First-principles data

When Cd3Hg3Se5Te (C2/m) is calculated with r²SCAN, the mean distance from the Cd site to its 6 nearest neighbours is 2.900 Å.
When VPt3 (I4/mmm) (lattice fixed to that of VAg3) is calculated with PBEsol (remark: doubtful), the magnetocrystalline anisotropy (positive for an easy axis) is -0.024 meV/atom.
When BaNi3 (R-3m) is calculated with HSE06 (remark: doubtful: it includes the strain energy of another functional's geometry), the energy of formation is 0.1 eV/atom.
We ran vdW-DF2 on Rb2MnI6 (Fm-3m) and found that its net moment is 0.3 μB/atom.
When K2PbSnGeTe4 (Cm) is calculated with HSE06, the theoretical smallest direct gap is 1.436 eV and the median energy of the optical transitions is 3.613 eV.
When ErZrCo2 (Fm-3m) ((110) in-plane biaxial strain of -1.5%) is calculated with HSE06, the volume is 18 Å³/atom.
When PtCo8 (I4/mmm) is calculated with PET-OMat-S (machine-learned potential), the bulk modulus is 169 GPa.
When Cs4TaV3N8 (P-4m2) (on the lattice of Cs4TaNb3N8) is calculated with r²SCAN, the mean electron mass is 0.33 m_e.
When MoCu5 (P-62m) is calculated with r²SCAN, the energy of formation is 0.2 eV/atom.
We ran r²SCAN on Fe2Ni9Pb (P4/mmm) and found that its energy of formation is 0.0 eV/atom.
When hexagonal SrNiO3 (P63/mmc) (at 3 GPa) is calculated with r²SCAN, the theoretical band gap is 1.6 eV.
When UPd2Al3 (P6/mmm) is calculated with r²SCAN (remark: not the ground state), the volume is 18 Å³/atom.
When Pb2TaO4 (I4/mmm) is calculated with r²SCAN, the energy of formation is -1.9 eV/atom.
When Pt10NiPd (C2/m) is calculated with r²SCAN (remark: doubtful), the volume is 15 Å³/atom.
When NbPd2 (Immm) ((001) in-plane biaxial strain of -1.2%) is calculated with HSE06, the density of states within about 0.2 eV of the Fermi level is 0.477 states/eV per atom, the mean Fermi velocity is 6.926 10⁵ m/s, the energy relative to the unstrained cell is 5.238 meV/atom and the mean in-plane stress, positive in tension is -4.592 GPa.
We ran PBEsol on TaNb9 (P4/mmm) and found that its volume is 17 Å³/atom.
We ran rev-vdW-DF2 on Zr4S5Se2Te (P3m1) (under an applied pressure of 4 GPa) (remark: doubtful: the average over energy may be far from the value at the Fermi level itself, and can even change the other way) and found that its density of states within about 0.4 eV of the Fermi level is 0.465 states/eV per atom.
We ran PBEsol on ErTiSi (P4/nmm) ((110) in-plane biaxial strain of +1.6%) and found that its strain normal to the (110) plane is -0.803 %.
When AuTaH6 (R-3m) is calculated with PBEsol, the volume is 7 Å³/atom.
We ran GW (G0W0 from r2SCAN) on ilmenite CdSnO3 (R-3) and found that its theoretical smallest direct gap is 2.806 eV. In the lab, CdSnO3 (R-3) shows a band gap of 3.07 eV (ilmenite).
When MnPtCoGe (F-43m) is calculated with PBEsol (remark: without LO-TO splitting), the top optical phonon is 232 cm-1.
We ran HSE06 on Ca2WO4 (I4/mmm) and found that its theoretical band gap is 0.0 eV.
We ran r2SCAN+D3(BJ)-ATM on Ta2IrAl5 (C2/m) and found that its volume is 16 Å³/atom.
We ran LDA on Lu3In3Se2S4 (P1) and found that its theoretical band gap is 0.5 eV.
When Ba2BiI (R-3m) is calculated with HSE06, the bulk modulus is 19 GPa.
We ran PBEsol+SOC on Rh3Ni (P63/mmc) (under an applied pressure of 8 GPa) and found that its density of states within about 0.2 eV of the Fermi level is 1.474 states/eV per atom, its largest spin moment on one atom is 0.826 μB and its largest orbital moment on one atom, in size is 0.040 μB.
When Bi2O2S (Pnnm) (under an applied pressure of 1.5 GPa) is calculated with PET-OMat-S (machine-learned potential) (remark: doubtful: the cell's symmetry or starting geometry may have kept it from a lower structure), the volume is 18 Å³/atom.
We ran PBEsol on Ti2CrIr2CuGa2 (P-4m2) (+0.5% uniaxial deformation along [100]) and found that its volume is 14 Å³/atom.
When Sc8ZrN6 (R-3) is calculated with r²SCAN, the density of states within about 0.4 eV of the Fermi level is 0.357 states/eV per atom.
We ran HSE06 on La2MnPt3As4 (P-4m2) (antiferromagnetic order between adjacent (100) planes) and found that its density of states within about 0.4 eV of the Fermi level is 0.241 states/eV per atom and its largest spin moment on one atom is 4.249 μB.
When Co2B (P63/mmc) is calculated with MACE-MPA-0 (machine-learned potential), the energy of formation is -0.1 eV/atom.
We ran PET-OMAD-S (machine-learned potential) on Nb6AlGa (Pm-3) and found that its energy of formation is -0.2 eV/atom.